Relaxed structures from a DFT study of the gas-phase abstraction Ta(CH3)3Cl2 + F → Ta(CH2)(CH3)2Cl2 + HF

They can include metastable forms and fragments. Learned potentials proposed many of the starting structures.

The reactants' complex (3 C, 2 Cl, 1 F, 9 H and 1 Ta atoms, doublet), relaxed in ωB97X-D3(BJ):
16
pbc="F F F"
Ta 0.313 0.97 0.239
C 0.979 -0.449 1.719
H 0.24 -1.158 2.115
H 1.884 -0.983 1.391
H 1.262 0.233 2.546
C -0.939 0.963 -1.516
H -1.884 0.407 -1.468
H -1.192 2.04 -1.594
H -0.375 0.679 -2.417
C -0.343 -1.768 -0.57
H -1.267 -1.696 0.01
H 0.503 -2.31 -0.146
H -0.394 -1.656 -1.655
Cl -1.654 1.149 1.484
Cl 1.084 3.073 0.698
F 1.784 0.506 -0.835
